Rh at the (10-12)[1-210] symmetric tilt grain boundary in hcp Ru, most stable site, one solute atom per 0.69 nm² by r2SCAN => solute-to-nearest-Ru distance for the Rh solute 2.58 Å, net atomic charge of the Rh solute (Bader) -0.20 e, Rh solute Voronoi volume 14.9 Å³